| Crystal | System | Theory | d(Ag–O) for the 3 closest O neighboring Ag or its starting site [Å] | Ag–O stretching force constant for the 3 nearest O atoms among the neighbors of Ag and of its initial site [eV/Å²] | Ag–O distance (4th to 6th nearest O among the neighbors of Ag and of its initial site) [Å] | k_stretch(Ag–O) for the 4th–6th closest O to Ag among those adjacent to it or to its initial site [eV/Å²] |
|---|---|---|---|---|---|---|
| alpha-Al2O3 | Ag incorporated on the Al sublattice, charge state -2, Ag relaxed off-center | r2SCAN | 2.08 | 11.2 | 2.53 | 2.2 |